Simulation summary

| Compound | Space group | System | Method | Remark | Result |
|---|---|---|---|---|---|
| rocksalt tin selenide | - | neutral missing Sn atom (v_Sn), 32-atom host supercell, Sn-rich regime | GGA-PBEsol | doubtful | formation energy 1.24 eV |
| CoCr8 | No. 139 | - | GGA-PBEsol | - | density of states within about 0.4 eV of the Fermi level 1.042 states/eV per atom; spin polarisation near the Fermi level 7.44 %; largest spin moment on one atom 1.279 μB |
| Co6Pd | I4/mmm | (100) surface, 6.3 Å film | r²SCAN | - | surface energy 2.42 J/m² |
| W3V4(101) surface | No. 139 | 9.1-Å-thick slab | r2SCAN+SOC | - | calculated band gap 0.00 eV |
| stannite-type CdCu2SiTe4 | - | - | HSE06 | - | calculated widest gap near the Fermi level 1.350 eV; calculated gap between filled and empty levels 1.350 eV |
| In3TiMg2S8 | No. 166 | neutral missing S atom (v_S) (next to 3 In and 1 Mg), 28-atom supercell | r²SCAN | - | mean outward shift of the defect site's first shell of neighbours -0.069 Å; largest shift of a host atom 1.032 Å |
| BaSbSe2F | No. 14 | nanosheet, 1-layer slab | rev-vdW-DF2 | doubtful: it includes the strain energy of another functional's geometry | formation energy -1.71 eV per atom |
| Ga3V4Ta4Ge | No. 10 | - | r²SCAN | - | density 11.10 g/cm³; mean distance to the nearest neighbour 2.643 Å; lattice constant a 5.060 Å; lattice constant b 4.966 Å; lattice constant c 7.198 Å; β of the conventional cell 90.31 ° |
| Sc2Ga2Al | P4/mbm | neutral Ga vacancy, 30-atom cell, from the pure elements | PET-OMAD-S (machine-learned potential) | - | formation energy 1.69 eV |
| Y4N3 | I4/mmm | (100) surface, 4.9 Å film | GGA-PBEsol | - | work function 2.31 eV |
| C2N2H5Cl | Cmc21 | - | TASK | doubtful | electron effective mass 3.96 electron masses |
| TiLu2O5(001) surface | No. 63 | 5.1-Å-thick slab | HSE06 | - | calculated smallest direct gap 4.357 eV |